Compound; Symmetry; System; Functional; Remark; Result
Hf₄ZrSe₁₀; C2/m; neutral Hf vacancy (site 2 of 2), pure-element reservoirs, 45-atom supercell; r²SCAN+D3(BJ); doubtful: the cell, or its vacuum, may be too small for this result; defect formation energy 7.55 eV
Mn2Al3Si2; Cm; -; LDA; -; "density of states within about 0.4 eV of the Fermi level 0.565 states/eV per atom; largest spin moment on one atom 0.000 μB"